Computed values

| compound | space group | system | functional | result |
|---|---|---|---|---|
| orthorhombic SnSi$_{2}$O$_{6}$ | C222, No. 21 | on the lattice of GeSi2O6 | PBE | mean distance to the nearest neighbour 1.640 Å; mean distance from the Sn site to its 4 nearest neighbours 1.931 Å |
| hexagonal NbW$_{2}$C$_{3}$ | P6$_{3}$/mmc, No. 194 | - | r2SCAN | density 11.08 g/cm³; mean distance to the nearest neighbour 2.100 Å; lattice constant a 3.637 Å; lattice constant c 12.99 Å |